* amorphous Ga-Zn mixed oxide with a molar Ga-to-Zn ratio of 1:1, O atom (bonded to 1 Ga and 3 Zn; to 1 Ga and 2 Zn without the defect; 3.83 Å from the defect) at an O vacancy holding one H (charge +1; as H on metal; the missing O was bonded to 2 Ga and 1 Zn; nearest metals Ga at 1.8 Å, Ga at 2.7 Å, Zn at 3.0 Å, Zn at 3.5 Å and Ga at 3.6 Å): LAK on r2SCAN geometries (remark: such values missed their lab check; a learned potential made the glass) ¹⁷O quadrupolar coupling constant C_Q 2.98 MHz
* first transition state in the aqueous cleavage of the Nb-N bond of NbO(OH)2-NHNbO(OH)2 (a cluster model of the oxidised surface of a nitride of Nb) by F⁻, 3 further explicit waters, etchant at 1 mol/L, a path on which the metal first binds the new group; at this point: Nb-F forms: B3LYP-D4/C-PCM imaginary-mode frequency ν_i (magnitude) 103 cm^-1